DFT results

## TiPd6In [P4/mmm], substitutional vanadium impurity at the titanium site, 1 in 4
r²SCAN+rVV10 results
mean density of states in a window of roughly ±0.4 eV centred on EF: 0.456 states/eV per atom

## La2W2O9 [P-1], substitutional tin impurity at the tungsten site (6-fold site), 1 in 4
WC results
net spin magnetic moment per cell: 2 μ_B
maximum local spin moment: 0.617 μ_B

## matlockite-type BaFI, substitutional sulfur impurity at the iodine site, 25% S
optB88-vdW results
calculated largest energy gap near the Fermi level: 3.715 eV
calculated E_LUMO − E_HOMO: 0.141 eV

## PbSnSSe [Cm], (010) surface, 4.2 Å film
r²SCAN results
CBM depth below vacuum: 3.77 eV

## Cr3Si (trichromium silicide) [Pm-3n], substitutional cadmium impurity at the chromium site, 1 in 24
HSE06 results
substitution energy E_sub: 3.51 eV

## Li2ClBr [P-4m2], substitutional tellurium impurity at the bromine site, 1 in 8
r²SCAN results
unit cell dimension a: 3.994 Å
cell parameter along the c axis: 5.740 Å
average of the 4 shortest interatomic distances from the doping site: 2.746 Å
atomic volume change ΔΩ/Ω0: 2.085 %

## TiSn2Pt2Se10, two-dimensional crystal
optB88-vdW results
ionization potential (IP): 5.77 eV

## KAgRuF6 [P312], neutral hydrogen interstitial, 27-atom cell
HSE06 results
remark: doubtful
calculated largest energy gap near the Fermi level: 1.087 eV

## 2H-CuAlO2 [P63/mmc], (10-10) surface, 12.3 Å film
HSE06 results
calculated band gap: 2.87 eV

## LaYAuSi3 [Fmmm]
HISS+SOC results
mean density of states in a window of roughly ±0.4 eV centred on EF: 0.262 states/eV per atom

## Ta5Rh4Pt [P4/mmm]
MACE-MPA-0 (machine-learned potential) results
lowest Γ-point phonon frequency excluding acoustic modes (imaginary reported as negative): 38.24 cm^-1

## MnCuGa [P-6m2], (11-20) surface, 10.2 Å film
BEEF-vdW results
WF: 4.71 eV

## Cd2HgS3 [Cmc21], (100) surface, 12.4 Å film
PBEsol+D3 results
ionization potential (IP): 5.87 eV

## MgSn4ZnO6 [Cm]
HISS results
calculated lowest direct band-gap energy E_dir: 1.888 eV
harmonic mean of the directional hole effective masses: 0.564 m0

## Zr2FeIn [P4/mmm], (110) surface, 11.1 Å film
r²SCAN results
calculated band gap: 0.00 eV

## Ge3Sn2SiN8 [Pm], neutral silicon-on-germanium antisite defect (site 1 of 3), 28-atom cell, from the pure elements
PBEsol results
defect formation enthalpy ΔHf: -2.50 eV

## BaIrGeO6 [P312], (11-20) surface, 10.2 Å film
LDA results
remark: not the ground state
mean density of states in a window of roughly ±0.2 eV centred on EF: 0.526 states/eV per atom
DOS spin polarization near EF: 2.90 %
maximum local spin moment: 1.154 μ_B

## Ba2CaB2Se3S3 [P1]
PET-OMAD-S (machine-learned potential) results
transverse wave speed cT in a polycrystalline solid: 2.015 km/s
Debye temperature derived from elastic moduli: 229.8 K

## Sc2S2Se [Immm], (100) surface, 7.4 Å film
rev-vdW-DF2 results
ionization potential (IP): 5.35 eV

## KNaMg2P2 [P4mm]
revTPSS results
calculated largest energy gap near the Fermi level: 1.632 eV
calculated E_LUMO − E_HOMO: 1.632 eV

## BaPd2Al5 [Immm], neutral hydrogen interstitial, 32-atom cell, from the pure elements
r²SCAN+SOC results
remark: doubtful: it includes the strain energy of another functional's geometry
defect formation enthalpy ΔHf: -0.38 eV

## MgZnS2 [Pnma], (001) surface, 6.9 Å film
HSE06 results
CBM depth below vacuum: 3.02 eV

## Cs2SrMnBr6 [P-3m1]
PBEsol results
remark: without LO-TO splitting
highest-frequency Γ mode without LO–TO splitting: 199 cm^-1

## PtAl3 [Cmcm], neutral vacant platinum site, 32-atom cell, Al-rich
PBEsol results
defect formation enthalpy ΔHf: 1.14 eV